First-principles data

r2SCAN gives tetragonal VFeZn2 (I4/mmm) a magnetisation of 0.21 T and a spin polarisation at Fermi level of 2 %.
r2SCAN+U+rVV10 predicts that orthorhombic Sr3MnBr8 (C222) has a magnetisation of 0.13 T.